Computed values

1. hexagonal MgCuP [No. 194], Au on the Mg site (Au(Mg)), substitution level 1/24: r2SCAN+SOC electronic DOS in a window of about ±0.4 eV centered on the Fermi energy 0.090 states/eV per atom
2. tetragonal Y2Ir3GaSi4 [No. 115], neutral Ga antisite on the Ir site (Ga(Ir)) (5-fold site), simulation box of 30 atoms: r²SCAN (remark: doubtful: the average over energy may be far from the value at the Fermi level itself, and can even change the other way) electronic DOS in a window of about ±0.4 eV centered on the Fermi energy 0.376 states/eV per atom
3. Ir2Ga [P2/m], Pd substituting for Ir (next to 6 Ga and 7 Ir), 1 in 16: r²SCAN electronic DOS in a window of about ±0.4 eV centered on the Fermi energy 0.508 states/eV per atom
4. monoclinic ordered Hf0.5Ti0.5Se1.5Te0.5 [No. 11]: rVV10 electronic DOS in a window of about ±0.4 eV centered on the Fermi energy 0.416 states/eV per atom
5. monoclinic Co5Al6 [No. 12]: r²SCAN electronic DOS in a window of about ±0.4 eV centered on the Fermi energy 0.394 states/eV per atom
6. tetragonal TiTe [No. 129]: r2SCAN+D3(BJ)-ATM electronic DOS in a window of about ±0.4 eV centered on the Fermi energy 0.723 states/eV per atom
7. orthorhombic YIrZn [No. 63], Pd on the Ir site (Pd(Ir)), substitution level 1/12: GGA-PBEsol electronic DOS in a window of about ±0.4 eV centered on the Fermi energy 0.489 states/eV per atom
8. orthorhombic ordered Ta0.25Nb0.75Mo [No. 47]: r2SCAN+SOC electronic DOS in a window of about ±0.4 eV centered on the Fermi energy 0.690 states/eV per atom
9. monoclinic La4PtSeS2 [No. 10], P on the S site (P(S)) (site 1 of 2), substitution level 1/8: GGA-PBEsol electronic DOS in a window of about ±0.4 eV centered on the Fermi energy 0.646 states/eV per atom
10. rhombohedral Mo3Co3Al2 [No. 155], Zn on the Al site (Zn(Al)), substitution level 1/8: BEEF-vdW electronic DOS in a window of about ±0.4 eV centered on the Fermi energy 0.912 states/eV per atom
11. Ti5CuSb3 [P63/mcm], Pb substituting for Sb, 1 in 12: HSE electronic DOS in a window of about ±0.4 eV centered on the Fermi energy 0.499 states/eV per atom
12. trigonal Ca3PtGa3Sn2 [No. 157]: GGA-PBEsol electronic DOS in a window of about ±0.4 eV centered on the Fermi energy 0.376 states/eV per atom
13. Sc4GaC2Sb [P-6m2], neutral Sb vacancy, 32-atom cell: r2SCAN+SOC electronic DOS in a window of about ±0.4 eV centered on the Fermi energy 0.346 states/eV per atom
14. rhombohedral La8Ge3Se5 [No. 166], P on the Se site (P(Se)) (site 1 of 3), substitution level 1/10: HISS electronic DOS in a window of about ±0.4 eV centered on the Fermi energy 0.205 states/eV per atom
15. Ti3VN4 [Cmmm], neutral V-on-Ti antisite (site 1 of 2), 32-atom cell: GGA-PBEsol electronic DOS in a window of about ±0.4 eV centered on the Fermi energy 0.515 states/eV per atom
16. monoclinic CaSc4Se5 [No. 12]: HSE electronic DOS in a window of about ±0.4 eV centered on the Fermi energy 0.335 states/eV per atom
17. rhombohedral TaNbW2C3 [No. 160]: SOGGA electronic DOS in a window of about ±0.4 eV centered on the Fermi energy 0.445 states/eV per atom
18. AlB2-type YB2, W on the Y site (W(Y)), substitution level 1/18: r²SCAN electronic DOS in a window of about ±0.4 eV centered on the Fermi energy 0.268 states/eV per atom
19. 1T-TiS2, Br on the S site (Br(S)), 5.56% Br-doped: rVV10 electronic DOS in a window of about ±0.4 eV centered on the Fermi energy 0.443 states/eV per atom
20. tetragonal MgIrGe [No. 129], Mn on the Ir site (Mn(Ir)), substitution level 1/8: HSE electronic DOS in a window of about ±0.4 eV centered on the Fermi energy 0.296 states/eV per atom, spin polarisation in the vicinity of the Fermi level 0.79 %, M_tot per cell 3.378 Bohr magnetons, maximum atom-resolved spin moment 3.915 Bohr magnetons
21. hexagonal Y6CoSb2 [No. 189]: GGA-PBEsol electronic DOS in a window of about ±0.4 eV centered on the Fermi energy 1.163 states/eV per atom
22. La8P3NS3 [R-3m], Te substituting for S, 1 in 6: BEEF-vdW electronic DOS in a window of about ±0.4 eV centered on the Fermi energy 0.669 states/eV per atom
23. cubic FeGa4 [No. 229], neutral missing Fe atom (V(Fe)), simulation box of 25 atoms: GGA-PBEsol electronic DOS in a window of about ±0.4 eV centered on the Fermi energy 0.538 states/eV per atom, spin polarisation in the vicinity of the Fermi level -1.64 %, M_tot per cell 1.374 Bohr magnetons, maximum atom-resolved spin moment 0.597 Bohr magnetons
24. monoclinic Pt2Cu3 [No. 6]: vdW-DF-cx electronic DOS in a window of about ±0.4 eV centered on the Fermi energy 0.559 states/eV per atom